DFT results

Mo(CO)6 surface species on a Mo3Si(110) slab with silicon termination; rev-vdW-DF2; length of the longest Mo-C bond within the adsorbed species 2.07 angstrom; length of the longest C-O bond within the adsorbed species 1.16 angstrom
Mo(CO)6 adsorbed on Si-terminated tetragonal MoSi2(112) precovered with 15.7 Si per nm², 1.65 nm² cell; rev-vdW-DF2 (remark: the surface itself rearranges; the layer rearranges into a lower form than its reference; the search may have missed a lower arrangement of the layer; the layer is metastable); length of the longest Mo-C bond within the adsorbed species 2.07 angstrom; d(C–O) in the adsorbate 1.15 angstrom